Calculated properties

[r²SCAN+U] Rb2Cu3CoF12 (C2/m, No. 12): net magnetization = 0.11 Bohr magnetons per atom
[r²SCAN+U] CaMn2O(PO4)2 (Pnma): net magnetization = 0.57 Bohr magnetons per atom